formula, symmetry, system, method, relative energy vs. the P63mc polymorph [meV atom⁻¹]
2H-SiC, "P6_3mc, no. 186", B4-type starting model, SCAN, 4.64